DFT results

Q: What does r2SCAN+rVV10 give for a short-circuited TiN(111)/Hf0.5Zr0.5O2(100)/TiN(111) heterostructure with Ti-terminated TiN and with Hf0.5Zr0.5O2 in the tetragonal P42/nmc phase (8 cation planes thick, ordered alloy, clamped to the polar phase's lattice, pseudocubic indices, fourfold axis in the plane along the polar phase's long axis, rock-salt TiN strained to fit the film, abrupt single-domain model) (remark: the same calculation in HSE06 missed its lab check)?
A: The electron barrier height averaged over both interfaces is 0.61 eV and the average p-type Schottky barrier height of the two interfaces is 4.24 eV.

Q: What does PBEsol on r2SCAN+rVV10 geometries give for a ferroelectric Pca2_1 Hf0.5Zr0.5O2(001) film sandwiched between W(110) electrodes under short-circuit conditions (10-cation-layer monodomain ordered-alloy film, abrupt interfaces, body-centered cubic tungsten strained to match, cubic fluorite as the polarization reference) (remark: the same calculation in HSE06 missed its lab check)?
A: The electron Schottky barrier height with polarization pointing away from the interface is 1.30 eV, the EC − EF at the interface that the polarisation points towards is 1.63 eV, the hole Schottky barrier height with polarization pointing away from the interface is 2.74 eV and the EF − EV at the interface that the polarisation points towards is 2.41 eV.

Q: What does RPBE on r2SCAN+rVV10 geometries give for tetragonal (P4mm) PbTiO3(001) sandwiched between short-circuited Pt(001) electrodes (25 cation planes thick, ending in PbO, fcc Pt strained to fit the film, abrupt single-domain model) (remark: the same calculation in HSE06 missed its lab check)?
A: The electron Schottky barrier height with polarization pointing away from the interface is 1.09 eV, the EC − EF at the interface that the polarisation points towards is 0.74 eV, the hole Schottky barrier height with polarization pointing away from the interface is 0.68 eV and the EF − EV at the interface that the polarisation points towards is 1.03 eV.

Q: What does PBEsol on r2SCAN+rVV10 geometries give for a short-circuited Mo(111)/Hf0.5Zr0.5O2(111)/Mo(111) capacitor with the film in the ferroelectric Pca2_1 phase (6-cation-layer monodomain ordered-alloy film, abrupt interfaces, body-centered cubic molybdenum strained to match, cubic fluorite as the polarization reference) (remark: the same calculation in HSE06 missed its lab check; the electrode is strained by up to 7.2%)?
A: The electron Schottky barrier height with polarization pointing away from the interface is 0.74 eV, the EC − EF at the interface that the polarisation points towards is 0.99 eV, the hole Schottky barrier height with polarization pointing away from the interface is 3.30 eV and the EF − EV at the interface that the polarisation points towards is 3.05 eV.